Computed values

## Ba1 Cu2 P2 in P4/nmm, neutral hydrogen interstitial defect (H$_\text{i}$), supercell size: 30 atoms, reference: pure elements
optPBE-vdW results
remark: doubtful: it includes the strain energy of another functional's geometry
formation energy: 0.33 eV

## Y2Rh3PdIn2 in P3m1, neutral In-on-Pd antisite, 32-atom cell, from the pure elements
PET-OMat-S (machine-learned potential) results
formation energy: 0.57 eV

## Au5 Cu6 Ni1 in Cmmm, neutral missing gold atom (v$_\text{Au}$) (site 3 of 3), supercell size: 36 atoms, reference: pure elements
DFT-r2SCAN results
formation energy: 0.97 eV

## Ca1 F1 Se2 Y1 in P4/nmm, neutral antisite yttrium on the calcium sublattice (Y$_\text{Ca}$), supercell size: 30 atoms, reference: pure elements
DFT (LDA) results
remark: doubtful: it includes the strain energy of another functional's geometry
formation energy: -1.15 eV

## Ag1 Ba1 Sb1 Sr1 in F$\bar{4}$3m, neutral antisite strontium on the antimony sublattice (Sr$_\text{Sb}$), supercell size: 32 atoms, reference: pure elements
BEEF-vdW results
remark: doubtful: it includes the strain energy of another functional's geometry
formation energy: 3.89 eV

## Cu1 Mg1 Ni1 Y1 in F$\bar{4}$3m, neutral missing copper atom (v$_\text{Cu}$), supercell size: 32 atoms, reference: pure elements
rMS-RPBEl results
remark: doubtful: it includes the strain energy of another functional's geometry
formation energy: 0.25 eV

## Ni3CuAl4 in Im-3m, neutral O interstitial, 32-atom cell, from the pure elements
DFT-r2SCAN results
formation energy: -0.72 eV

## Al3 Au7 La2 in P2/m, neutral boron interstitial defect (B$_\text{i}$), supercell size: 24 atoms, reference: pure elements
SevenNet-l3i5 (machine-learned potential) results
formation energy: 1.34 eV